Computed values

crystal, system, theory, remark, reactive adsorption energy from the gas (negative if exothermic) [eV]
"SiHCl3/Si(100)-p(2×2), clean surface with buckled dimers", "coverage 0.85 per nm², reacted: split into SiHCl2 (on Si) and Cl (on Si), 1 Si-Cl bond opened", HSE06-D3//r2SCAN+rVV10, the same calculation in r2SCAN+rVV10 missed its lab check; other products may be lower, -2.66
atomic N adsorbed on amorphous SiO2 with 2.1 OSiMe3 and 2.1 OH per nm², "coverage 0.69 per nm², reacted: CH3N (with CH3 from the surface, on Si)", RPBE-D3//r2SCAN+rVV10, "not checked against measurements; one small patch, and a learned potential made the glass; the surface is metastable, as it has a lower form; other products may be lower", -3.32